Computed values

When Hf5Ti3Mo6 (space group Pm) is calculated with PET-OMat-S (machine-learned potential), the volume is 18 Å³ per atom.